Calculated properties

crystal & space group & theory & result \\
\hline
Sr6As2PI3 & C2/m & r2SCAN+rVV10 & electron mass 2° off the ab-plane normal 0.44 mₑ; electron effective mass perpendicular to that direction 0.42 mₑ \\
orthorhombic KLiAg$_{2}$Cl$_{4}$ & I222, no. 23 & r2SCAN+rVV10 & m$_{e}$*[100] 0.36 mₑ; b-axis electron effective mass 0.43 mₑ; m$_{e}$*[001] 0.73 mₑ \\
tetragonal AgMg$_{2}$GaTe$_{4}$ & I$\bar{4}$2m, no. 121 & r2SCAN+rVV10 & electron effective mass in the ab plane 0.23 mₑ; m$_{e}$*[001] 0.28 mₑ \\
KYMo2O8 & Pbcn & r²SCAN & m$_{e}$*[001] 2.6 mₑ; m$_{e}$*[100] 3.2 mₑ; b-axis electron effective mass 16 mₑ \\
rhombohedral Na$_{2}$MgSnBr$_{6}$ & R3, no. 146 & r2SCAN+rVV10 & electron effective mass in the ab plane 1.4 mₑ; m$_{e}$*[001] 0.61 mₑ \\
tetragonal Mg$_{2}$CdZn$_{2}$S$_{5}$ & I$\bar{4}$m2, no. 119 & r²SCAN & electron effective mass in the ab plane 0.24 mₑ; m$_{e}$*[001] 0.24 mₑ \\
rhombohedral Y$_{3}$Ag$_{3}$ZrTe$_{8}$ & R$\bar{3}$m, no. 166 & r2SCAN+rVV10 & electron effective mass in the ab plane 0.76 mₑ; m$_{e}$*[001] 0.51 mₑ \\
Cu3Mo4O12 & R-3 & r2SCAN+U & electron effective mass in the ab plane 0.66 mₑ; m$_{e}$*[001] 0.41 mₑ \\
orthorhombic Ho$_{3}$GaS$_{6}$ & Cmc2$_{1}$, no. 36 & r²SCAN & b-axis electron effective mass 0.85 mₑ; m$_{e}$*[001] 0.86 mₑ; m$_{e}$*[100] 0.86 mₑ \\
tetragonal CuAlBr$_{4}$ & P$\bar{4}$2c, no. 112 & r2SCAN+rVV10 & electron effective mass in the ab plane 0.34 mₑ; m$_{e}$*[001] 0.32 mₑ \\
trigonal CsNaNiH$_{6}$ & P312, no. 149 & r²SCAN & electron effective mass in the ab plane 1.8 mₑ; m$_{e}$*[001] 1.1 mₑ \\
tetragonal BaSrZn$_{2}$F$_{8}$ & I$\bar{4}$, no. 82 & r²SCAN & electron effective mass in the ab plane 0.57 mₑ; m$_{e}$*[001] 0.58 mₑ \\
monoclinic Ga$_{2}$V$_{4}$O$_{9}$ & C2/c, no. 15 & r2SCAN+U & b-axis electron effective mass 3.1 mₑ; effective electron mass along c* 4.9 mₑ \\
orthorhombic KAgNpTe$_{3}$ & Cmcm, no. 63 & r2SCAN+rVV10 & m$_{e}$*[100] 2.5 mₑ; b-axis electron effective mass 8.8 mₑ; m$_{e}$*[001] 10 mₑ \\
orthorhombic CsBePO$_{4}$ & Pnma, no. 62 & r²SCAN & m$_{e}$*[001] 0.45 mₑ; b-axis electron effective mass 0.47 mₑ; m$_{e}$*[100] 0.60 mₑ \\
orthorhombic Rb$_{5}$SmO$_{4}$ & Pmmn, no. 59 & r2SCAN+rVV10 & m$_{e}$*[100] 0.45 mₑ; b-axis electron effective mass 0.46 mₑ; m$_{e}$*[001] 0.49 mₑ \\